DFT results

trigonal AlScO3 [No. 156], 2D sheet, 1-layer by LDA (remark: doubtful) => ionisation energy 9.11 eV
HfZrO4 [Pmmn], (010) surface, 3.6 Å film by GGA-PBEsol => ionisation energy 6.27 eV